First-principles data

According to HSE06, ZrFeCo4 [F-43m] (-3.6% biaxial strain in the (001) plane, other dimensions held) has a magnetic moment of 1.46 μB/atom. According to PBEsol, UFeSe3 [Cmcm] has a formation energy of -0.70 eV/atom. According to r2SCAN, Y4Pt3Ga [Pmm2] (-1% biaxial strain in the (001) plane) has a calculated band gap of 0.00 eV. At the HSE06+D3 level, C2H5O3Re [P21/c] (at 1.5 GPa) shows a calculated band gap of 4.98 eV.